DFT results

Compound  Symmetry  System  Method  Remark  Defect formation enthalpy ΔHf [eV]
HfZr2Zn3  P4/mmm  neutral Zr vacancy, 24-atom cell, from the pure elements  r²SCAN-L  doubtful: it includes the strain energy of another functional's geometry  2.09
ruthenium zinc gallium germanide (Ru₄Zn₂GaGe)  P4/mmm  neutral germanium antisite on the ruthenium site, relative to the pure elements, supercell of 32 atoms  MS1  doubtful: it includes the strain energy of another functional's geometry  0.36
K8Na3Tl13  R-3m  neutral K interstitial, 24-atom cell, from the pure elements  LDA  doubtful: it includes the strain energy of another functional's geometry  0.45
TaSe₂H  R3m  neutral tantalum-site vacancy, relative to the pure elements, supercell of 28 atoms  PET-OMat-S (machine-learned potential)  doubtful: it includes the strain energy of another functional's geometry  6.67
Ca2InBiN  P4/mmm  neutral N vacancy, 30-atom cell, from the pure elements  r2SCAN  -  0.20
Pd5Au2Ag  Pbam  neutral Ag-on-Au antisite, 32-atom cell, from the pure elements  r²SCAN+SOC  doubtful: it includes the strain energy of another functional's geometry  0.13
intermetallic Sr₂Zn₃InAl₄  P4̄m2  neutral indium antisite on the aluminum site (site 2 of 3), relative to the pure elements, supercell of 30 atoms  HSE06  doubtful: it includes the strain energy of another functional's geometry  -0.07
La₆GeP₂Te₃  P1̄  neutral tellurium-site vacancy (site 1 of 2), relative to the pure elements, supercell of 36 atoms  HSE06  doubtful: it includes the strain energy of another functional's geometry  4.26
Zn5SSe3Te  Cm  neutral F interstitial, 30-atom cell, from the pure elements  HSE06  doubtful: it includes the strain energy of another functional's geometry  -1.71
Bi₂Sb₂STe₅  Cm  neutral antimony antisite on the tellurium site (site 5 of 5), relative to the pure elements, supercell of 30 atoms  HSE06+D3(BJ)  doubtful: it includes the strain energy of another functional's geometry  0.91
intermetallic PtNiCuAl₃  P3m1  neutral platinum-site vacancy, relative to the pure elements, supercell of 36 atoms  PBEsol  -  2.29
intermetallic Y₃In₄  R3̄  neutral indium-site vacancy (8-fold site), 28-atom cell, Y-rich growth conditions  r²SCAN+SOC  doubtful: it includes the strain energy of another functional's geometry  0.30